Calculated properties

KTl₅O₃ (potassium thallium oxide) (space group P31m) by HSE06 with spin-orbit coupling where it matters, averaged at 300 K => avg. mh* at the HSE06 level 0.67 mₑ